First-principles data

(0001) RhCo3 surface (No. 194), thickness t = 4.1 Å; HSE03 (remark: doubtful: the cells may be in different spin or electronic states, so their differences needn't come from the stated change); magnetic moment 1.82 μB per atom
Sc2Ta5VRu8 (No. 139); DFT (r2SCAN); magnetic moment 0.15 μB per atom
(010) Y2FeC2 surface (No. 12), thickness t = 10.0 Å; DFT (r2SCAN); magnetic moment 0.49 μB per atom
(10-10) CoPt2Ni3 surface (No. 164), thickness t = 6.8 Å; DFT (LDA); magnetic moment 0.78 μB per atom
V2NiPt3Si6 (No. 42); optPBE-vdW; magnetic moment 0.13 μB per atom
(0001) HoH3O3 surface (No. 176), thickness t = 3.5 Å; hybrid DFT (HSE06); magnetic moment 0.57 μB per atom
NiAu2 (C2/m), (001) surface, 20.1 Å film; hybrid DFT (HSE06); magnetic moment 0.34 μB per atom
(10-10) BaCoO2 surface (No. 152), thickness t = 16.4 Å; GAM; magnetic moment 0.75 μB per atom
Mg2LaZn2, thin (100)-oriented layer, thickness t ≈ 9 Å (ordered-cell indices), Ce substitution at the outermost La sites; HISS; magnetic moment 0.18 μB per atom
AuCu8, thin (101)-oriented layer, film thickness ~10 Å, {311}-oriented with respect to the parent cubic axes, Mn in place of the outermost Cu; DFT-PBEsol; magnetic moment 0.91 μB per atom
CrGeO4 (No. 109); HSE03; magnetic moment 0.33 μB per atom
(100) Mn5Al surface (No. 65), thickness t = 7.8 Å; DFT-PBEsol (remark: doubtful); magnetic moment 0.50 μB per atom